Simulation summary

formula & symmetry & case & functional & remark & result \\
\hline
RuSi & Pm-3m & free-standing 0.87 nm diameter [111] nanowire, 24 atoms per repeat, as Ru12Si12, 300 K, current along the wire & PBEsol on rescaled r²SCAN geometries & not checked against measurements & ballistic conductance 6.91 G₀; ballistic conductance per unit cross-sectional area 0.912 ×10¹⁵ S/m²; per-area ballistic conductance ratio (G/A)/(G/A)_bulk 2.00; electrical conductivity normalized to the bulk value for the same constant relaxation time 0.681 \\
PdSi & Pnma & free-standing 0.93 nm diameter [001] nanowire, 28 atoms per repeat, as Pd14Si14, 300 K, current along the wire & PBEsol on rescaled r²SCAN geometries & not checked against measurements; partly reconstructed from the ideal cut & ballistic conductance 1.99 G₀; ballistic conductance per unit cross-sectional area 0.231 ×10¹⁵ S/m²; per-area ballistic conductance ratio (G/A)/(G/A)_bulk 0.498; electrical conductivity normalized to the bulk value for the same constant relaxation time 0.207 \\
Co & Fm-3m, No. 225 & freestanding 1.27-nm-diameter nanowire oriented along the [110] direction, longitudinal transport at 300 K, 30 atoms per period & PBEsol & not checked against measurements & ballistic conductance 20.2 G₀; ballistic conductance per unit cross-sectional area 1.23 ×10¹⁵ S/m²; per-area ballistic conductance ratio (G/A)/(G/A)_bulk 0.741; electrical conductivity normalized to the bulk value for the same constant relaxation time 0.781; percentage of ballistic conductance carried by majority-spin electrons 42 % \\
Os2Al3 & I4/mmm & free-standing 0.99 nm diameter [110] nanowire, 25 atoms per repeat, as Al15Os10, 300 K, current along the wire & r²SCAN & not checked against measurements; partly reconstructed from the ideal cut; magnetic here, unlike the bulk, perhaps spuriously; functionals differ widely on its moments; another spin state competes & ballistic conductance 3.00 G₀; ballistic conductance per unit cross-sectional area 0.299 ×10¹⁵ S/m²; per-area ballistic conductance ratio (G/A)/(G/A)_bulk 0.535; electrical conductivity normalized to the bulk value for the same constant relaxation time 0.236; percentage of ballistic conductance carried by majority-spin electrons 36 % \\
WSi2 (tungsten silicide) & I4/mmm, No. 139 & freestanding 2.04-nm-diameter nanowire oriented along the [100] direction, 78 atoms per unit cell, composition W26Si52, T = 300 K, transport along the wire axis & r²SCAN & not checked against measurements; magnetic here, unlike the bulk, perhaps spuriously; functionals differ widely on its moments; its moments gain little, and may vanish with more k-points & ballistic conductance 14.1 G₀; ballistic conductance per unit cross-sectional area 0.334 ×10¹⁵ S/m²; per-area ballistic conductance ratio (G/A)/(G/A)_bulk 2.60; electrical conductivity normalized to the bulk value for the same constant relaxation time 1.02; percentage of ballistic conductance carried by majority-spin electrons 44 % \\
Pt2Al3 intermetallic & P-3m1, No. 164 & freestanding 0.65-nm-diameter nanowire oriented along the [10-10] direction, 15 atoms per unit cell, composition Al9Pt6, T = 300 K, transport along the wire axis & RPBE on rescaled r²SCAN geometries & not checked against measurements; partly reconstructed from the ideal cut; very sensitive to the Fermi level & ballistic conductance Gb with EF shifted by -0.2 eV 2.80 G₀; ballistic conductance Gb with EF shifted by -0.1 eV 3.29 G₀; ballistic conductance Gb with EF shifted by +0.1 eV 1.64 G₀; ballistic conductance Gb with EF shifted by +0.2 eV 0.583 G₀ \\
Al3Zr intermetallic & I4/mmm, No. 139 & freestanding 0.56-nm-diameter nanowire oriented along the [110] direction, Strukturbericht D0₂₃, 8 atoms per translational repeat, stoichiometry Al6Zr2, at 300 K, longitudinal current & r²SCAN & not checked against measurements; partly reconstructed from the ideal cut; magnetic here, unlike the bulk, perhaps spuriously & ballistic conductance Gb with EF shifted by -0.2 eV 2.95 G₀; ballistic conductance Gb with EF shifted by -0.1 eV 2.50 G₀; ballistic conductance Gb with EF shifted by +0.1 eV 2.03 G₀; ballistic conductance Gb with EF shifted by +0.2 eV 2.48 G₀ \\
Al2Sc & Fd-3m & free-standing 0.46 nm diameter [110] nanowire, 5 atoms per repeat, as Al3Sc2, 300 K, current along the wire & PBEsol on rescaled r²SCAN geometries & not checked against measurements & ballistic conductance Gb with EF shifted by -0.2 eV 1.55 G₀; ballistic conductance Gb with EF shifted by -0.1 eV 1.16 G₀; ballistic conductance Gb with EF shifted by +0.1 eV 1.33 G₀; ballistic conductance Gb with EF shifted by +0.2 eV 1.36 G₀ \\